DFT results

Ni$_2$ScGe$_2$ (I4/mmm) was studied in SevenNet-l3i5 (machine-learned potential) (remark: without LO-TO splitting), where its highest Γ-point phonon frequency equals 272 cm-1.

SnIrBaGe (P4/nmm) was studied in PET-MAD-S 1.6 (machine-learned potential) (remark: without LO-TO splitting), where its highest Γ-point phonon frequency equals 235 cm-1.

Cu$_3$Ni$_2$Pt (Cm) was studied in r²SCAN (remark: without LO-TO splitting), where its highest Γ-point phonon frequency equals 271 cm-1.

Sn$_2$InZr (P4/mmm) was studied in MACE-MPA-0 (machine-learned potential) (remark: without LO-TO splitting), where its highest Γ-point phonon frequency equals 173 cm-1.

W$_4$Ti (I4/m) was studied in EAM (force field) (remark: without LO-TO splitting), where its highest Γ-point phonon frequency equals 290 cm-1.

CuPt$_3$Co$_2$ (P4/mmm) was studied in SevenNet-l3i5 (machine-learned potential) (remark: without LO-TO splitting), where its highest Γ-point phonon frequency equals 271 cm-1.

Within GGA-PBEsol, La5P4As (Immm) (remark: without LO-TO splitting) is found to have a highest Γ-point phonon frequency of 264 cm-1.

CaSrGe (P-62m) was studied in PET-MAD-S 1.6 (machine-learned potential) (remark: without LO-TO splitting), where its highest Γ-point phonon frequency equals 211 cm-1.